DFT (PBEsol) gives YPd3H in P63/mmc a density of 9.61 g/cm³ and a states at Fermi level of 0.23 per eV per atom.
r2SCAN meta-GGA predicts that TlPd2Ca in Fm-3m has a share of sunlight that a flat surface absorbs of 31 %, a plasmonic quality −ε1/ε2 at 633 nm of 0.97, a reflectance at 633 nm of 64 % and a transmittance of daylight through a film 10 nm thick of 49 %.
r2SCAN meta-GGA predicts that SnBeTh in I4_1md has a density of 8.81 g/cm³, an energy above competing phases of -1 meV/atom, a cohesive energy of 4.80 eV/atom and a states at Fermi level of 0.08 per eV per atom.
r²SCAN+rVV10 gives ordered ReSe0.75S1.25 in P1 a formation energy of -0.59 eV per atom.
r2SCAN meta-GGA gives PtOsLi2 in P-6m2 a volume of 13.6 Å³ per atom.
r²SCAN+rVV10 predicts that LiAlSbN3 in P21 has a volume of 12.2 Å³ per atom.
G0W0 with spin-orbit coupling predicts that ZrOS in P2_13 has a calculated band gap of 3.75 eV.
r2SCAN meta-GGA gives beta-HgAg2I4 a hole mass in the heaviest direction of 1.02 mₑ, a holes' distance to the next band at their edge of 0.00 eV, an electrons' least distance to the next band, among the states near their edge of 2.19 eV, a holes' least distance to the next band, among the states near their edge of 0.00 eV, a distance from the electrons' edge to the other spin's of 0.00 eV and a distance from the holes' edge to the other spin's of 0.00 eV.
HSE06, on the structure from r²SCAN+rVV10 gives BeAs2 in I4122 an electronic permittivity in HSE06 of 14.69.
r²SCAN+rVV10 predicts that Rh6MgP4 in P-6m2 has a magnetic moment of 0.00 μB per atom.
r2SCAN meta-GGA gives ordered Ba0.25Sr0.75 in Fm-3m a formation energy of 0.01 eV per atom.
r²SCAN+rVV10 gives YHCl in R-3m a formation energy of -1.70 eV per atom.
scattering in proportion to the density of states in r²SCAN with spin-orbit coupling predicts that CdI2-type SnSe2 has a Seebeck coefficient with 10²⁰ electrons per cm³ at 600 K, with scattering in proportion to the density of states of -185 μV/K and a Seebeck coefficient with 10²⁰ holes per cm³ at 600 K, with scattering in proportion to the density of states of 282 μV/K.
DFT (PBEsol) gives RbCsS in P4/nmm a density of 3.75 g/cm³.
DFT (PBEsol) gives Ta2SiTe2 in R3m a formation energy of -0.27 eV per atom.
r2SCAN meta-GGA predicts that Ga2ErEu3 in Pmc2_1 has a formation energy of -0.43 eV per atom.